Calculated properties

compound & method & interfacial energy per unit area (γ_int) [J/m^2] \\
\hline
cobalt disilicide/silicon (110) Schottky contact, with Ag segregated at the interface & DFT (r2SCAN) & 1.33 \\
Ti5Sn3/zinc sulfide (001) Schottky contact & DFT (r2SCAN) & -0.18 \\
Y5Sn3/germanium (111) Schottky contact & DFT (r2SCAN) & -0.20 \\
Sr5Si3/silicon (001) Schottky contact, with Ga segregated at the interface & DFT (r2SCAN) & 0.14 \\